When Cu$_2$ScInW$_4$O$_{16}$ [C2] is calculated with SCAN0 (remark: doubtful: it includes the strain energy of another functional's geometry), the energy of mixing from CuInW2O8 and CuScW2O8 in the C2/c structure is 0.206 meV/atom.

When Cs$_2$LiRhCl$_6$ [P$\bar{3}$m1] is calculated with r2SCAN+D3(BJ)+SOC, the volume is 26.3 Å³/atom.

We ran optB86b-vdW on Co2Pt2NiAl [P4mm] and found that its calculated band gap is 0.00 eV.

We ran r2SCAN on Cd3PBrI2 [Pm] (-0.75% uniaxial strain along [010]) and found that its volume is 35.4 Å³/atom.

When ZrSbSe [Immm] is calculated with MACE-MPA-0 (machine-learned potential), the volume is 23.4 Å³/atom.

We ran HISS on ordered Mg$_{0.4}$Cd$_{0.6}$S [Imm2] (biaxially strained by +1% in the (100) plane) and found that its calculated smallest direct gap is 3.139 eV.

We ran PBEsol+D3(BJ) on GaAl$_2$As$_2$Sb [Imm2] and found that its formation energy is -0.24 eV/atom.

When ordered Ba$_{1.5}$Sr$_{0.5}$HfS$_4$ [C2] is calculated with PBEsol (remark: doubtful), the hole mass (harmonic mean over directions) is 1.882 m_e.

We ran DD-r2SCANH on strontium monoxide [P6$_3$/mmc] and found that its calculated band gap is 5.43 eV. In the lab, SrO (Fm-3m) shows a band gap of 5.8 eV.

We ran r2SCAN on SrLaAg$_2$P$_2$ [P$\bar{3}$m1] and found that its density is 6.072 g/cm³, its mean distance to the nearest neighbour is 2.760 Å, its lattice constant a is 4.350 Å, its lattice constant c is 8.415 Å and its mean distance from the P site to its 3 nearest neighbours is 2.512 Å.

We ran MS1 on LaFe$_2$C$_2$ [I4/mmm] (biaxially strained by +1.5% in the (001) plane) and found that its density of states within about 0.2 eV of the Fermi level is 0.580 states/eV per atom, its energy relative to the unstrained cell is 2.879 meV/atom and its mean in-plane stress, positive in tension is 3.095 GPa.

When ordered Mg$_{0.75}$Zn$_{0.25}$Se [P$\bar{4}$3m] is calculated with PET-OMat-S (machine-learned potential), the shear modulus (Hill average) is 18.57 GPa, the Young's modulus (Hill average) is 49.24 GPa, the elastic constant C11 is 62.61 GPa, the elastic constant C12 is 39.35 GPa, the elastic constant C44 is 25.42 GPa and the Poisson's ratio (Hill average) is 0.326.

When NiAs-type SnCu (+2.4% (10$\bar{1}$0) biaxial strain, out-of-plane dimension fixed) is calculated with HSE06 (remark: without LO-TO splitting), the highest zone-center phonon frequency is 195 cm-1.

When ordered Zr$_{0.5}$Ti$_{0.5}$S$_3$ [Pm] (sheared by +5.4% between the [010] and [001] axes) is calculated with rVV10 (remark: without LO-TO splitting), the highest zone-center phonon frequency is 533 cm-1.

When Sc$_3$CoIn$_2$ [P4/mmm] is calculated with PET-OMat-S (machine-learned potential), the lowest optical phonon at the zone centre (negative if imaginary) is 74.21 cm⁻¹.

We ran N12 on CdY$_2$Ag [Fm$\bar{3}$m] and found that its lowest optical phonon at the zone centre (negative if imaginary) is 65.98 cm⁻¹.

We ran rVV10 on SbS [P$\bar{3}$m1] (sheared by +2.25% between the [11$\bar{2}$0] and [0001] axes) (remark: without LO-TO splitting) and found that its highest zone-center phonon frequency is 256 cm-1.

When TiSnTaS$_6$ [P3m1] is calculated with rVV10, the elastic constant C33 is 44.72 GPa, the elastic constant C44 is 10.96 GPa and the Poisson's ratio (Hill average) is 0.251.

When Zn4RhNi [I4/mmm] is calculated with PET-OMat-S (machine-learned potential), the shear modulus (Hill average) is 45.43 GPa, the Young's modulus (Hill average) is 118.3 GPa and the Poisson's ratio (Hill average) is 0.302.

When Ba2SnS3 [P-3m1] is calculated with PBEsol, the bulk modulus is 51 GPa.

We ran HSE06 on TiIrCoGe [I$\bar{4}$m2] (+2% [001] uniaxial strain) and found that its calculated band gap is 0.00 eV.

We ran HISS on Ba$_2$AgAuSb$_2$ [Pc] and found that its calculated smallest direct gap is 0.669 eV.

When Pb$_4$CdS$_3$Se$_2$ [I4mm] (biaxially strained by +2.25% in the (110) plane) is calculated with HISS, the lowest optical phonon at the zone centre (negative if imaginary) is -79.41 cm⁻¹.

We ran PBEsol on V$_5$Mo$_3$ [Pmm2] and found that its elastic Debye temperature is 396.3 K.